Calculated properties

zircon-type hafnium silicate, scandium on the hafnium site, charge +1, spin 1, about C1 symmetry, nucleus: Hf with 8 O at 2.06 to 2.28 Å, 4.07 Å from the atom with the most spin / r²SCAN on HSE06 geometries (remark: a lower, rearranged state exists) / net spin on the atom (in its Voronoi cell): -0.012 electrons
HZO (Pc, #7), tungsten on the hafnium site, polar orthorhombic phase, Hf and Zr in alternate (001) planes, charge -2, spin 1, about C1 symmetry, nucleus: W with 6 O at 2.07 to 2.28 Å and 1 Zr at 2.87 Å, part of the defect and with the most spin / DD-PBE0 on HSE06 geometries (remark: this charge is never the stable one) / net spin on the atom (in its Voronoi cell): 1.581 electrons
4H-silicon carbide, rhenium on the silicon site, 4H polytype, charge +2, spin 1/2, on the quasi-cubic site of Si, about C1 symmetry, nucleus: Si with 4 C at 1.86 to 1.92 Å, 3.15 Å from the atom with the most spin, mean of 2 alike / r²SCAN on HSE06 geometries / net spin on the atom (in its Voronoi cell): 0.015 electrons
hafnium oxide (Pca2_1, #29), yttrium on the hafnium site adjacent to yttrium on the hafnium site, charge -1, spin 1/2, about C1 symmetry, nucleus: Hf with 7 O at 2.03 to 2.28 Å, 4.51 Å from the atom with the most spin / DD-PBE0 on HSE06 geometries (remark: this charge is never the stable one; the electron may be partly the host's own) / net spin on the atom (in its Voronoi cell): 0.002 electrons
gallium phosphide, interstitial hydrogen atom adjacent to a gallium-site vacancy, charge 0, spin 1, about C3v symmetry, nucleus: P with 4 Ga at 2.36 to 2.37 Å, 3.9 Å from the atom with the most spin, mean of 3 alike / PBEsol on HSE06 geometries / net spin on the atom (in its Voronoi cell): 0.033 electrons
monoclinic zirconia, tantalum on the zirconium site adjacent to aluminum on the zirconium site, charge -1, spin 1/2, about C1 symmetry, nucleus: Zr with 7 O at 2.04 to 2.28 Å, 3.4 Å from the atom with the most spin / PBEsol on HSE06 geometries / net spin on the atom (in its Voronoi cell): 0.009 electrons
beta-silicon nitride, hafnium on the silicon site adjacent to germanium on the silicon site, charge -1, spin 1/2, about C1 symmetry, nucleus: Si with 4 N at 1.68 to 1.78 Å, 2.89 Å from the atom with the most spin, the lower in isotropic coupling's size of 2 such / HSE (remark: this charge is never the stable one) / net spin on the atom (in its Voronoi cell): 0.108 electrons / net p spin on the atom (in its PAW sphere): 0.015 electrons / net d spin on the atom (in its PAW sphere): 0.020 electrons
low quartz (silica), hafnium on the silicon site adjacent to aluminum on the silicon site, charge 0, spin 1/2, about C1 symmetry, nucleus: Hf with 4 O at 1.90 to 2.01 Å, part of the defect, 2.01 Å from the atom with the most spin / DD-PBE0 on HSE06 geometries (remark: HSE06, which gave the structure, may spread the hole too far) / net spin on the atom (in its Voronoi cell): -0.003 electrons
gallium nitride, tin on the gallium site adjacent to cadmium on the gallium site, charge +1, spin 1/2, about Cs symmetry, nucleus: Cd with 4 N at 2.13 to 2.25 Å, part of the defect, 2.25 Å from the atom with the most spin / DD-PBE0 on HSE06 geometries / net spin on the atom (in its Voronoi cell): 0.043 electrons
silicon, interstitial magnesium atom, charge +1, spin 1/2, about Td symmetry, nucleus: Si with 4 Si at 2.34 to 2.35 Å, 4.84 Å from the atom with the most spin, mean of 4 alike / PBEsol on HSE06 geometries (remark: probably depends on the cell's size; sensitive to the k-mesh) / net spin on the atom (in its Voronoi cell): 0.023 electrons
cubic yttrium oxide, silicon on the yttrium site adjacent to nitrogen on the oxygen site, charge -1, spin 1/2, on the Y site with 6 O at a mean 2.28 Å, about C1 symmetry, nucleus: Y with 6 O at 2.19 to 2.62 Å, with the most spin / PBEsol on HSE06 geometries (remark: this charge is never the stable one) / net spin on the atom (in its Voronoi cell): 0.211 electrons
zinc-blende SiGe (F-43m), Co on Si's site, an ordered alloy, charge -2, spin 3/2, about Td symmetry, nucleus: Ge with 1 Co at 2.36 Å and 3 Si at 2.39 Å, 2.36 Å from the atom with the most spin, mean of 4 alike / PBEsol on HSE06 geometries / net spin on the atom (in its Voronoi cell): 0.093 electrons
boron nitride (F-43m, #216), boron-site vacancy adjacent to carbon on the nitrogen site, charge 0, spin 1, about C3v symmetry, nucleus: B with 4 N at 1.53 to 1.58 Å, 1.53 Å from the atom with the most spin, mean of 3 alike / HSE / net spin on the atom (in its Voronoi cell): -0.006 electrons / net s spin on the atom (in its PAW sphere): -0.004 electrons / net p spin on the atom (in its PAW sphere): -0.011 electrons
wurtzite AlN (P63mc), Si on Al's site next to interstitial N, charge +1, spin 1/2, about Cs symmetry, nucleus: Al with 5 N at 1.90 to 2.17 Å, 2.17 Å from the atom with the most spin / DD-PBE0 on HSE06 geometries / net spin on the atom (in its Voronoi cell): -0.002 electrons
rutile SnO2 (P42/mnm), F on O's site next to Zn on Sn's site, charge 0, spin 1/2, about Cs symmetry, nucleus: Sn with 6 O at 1.99 to 2.16 Å, 2.16 Å from the atom with the most spin / HSE / net spin on the atom (in its Voronoi cell): -0.006 electrons / net s spin on the atom (in its PAW sphere): -0.003 electrons / net p spin on the atom (in its PAW sphere): -0.007 electrons / net d spin on the atom (in its PAW sphere): -0.002 electrons / net f spin on the atom (in its PAW sphere): 0.001 electrons
alpha-alumina, interstitial copper atom adjacent to calcium on the aluminum site, charge +2, spin 1, about C1 symmetry, nucleus: O with 4 Al at 1.90 to 2.13 Å and 1 Cu at 1.92 Å, 1.92 Å from the atom with the most spin / r²SCAN on HSE06 geometries / net spin on the atom (in its Voronoi cell): 0.163 electrons